Calculated properties

Ca5LaAu6 (space group Cmmm) was studied in DFT (r2SCAN), where its EFG V<sub>zz</sub> (La) equals 1.18 ×10²¹ V/m², its (V<sub>xx</sub> − V<sub>yy</sub>)/V<sub>zz</sub> at the La site equals 0.93, its La quadrupolar coupling constant C<sub>Q</sub> (absolute value) equals 5.87 MHz and its position of the highest-frequency peak in the lanthanum NQR spectrum equals 1.14 MHz.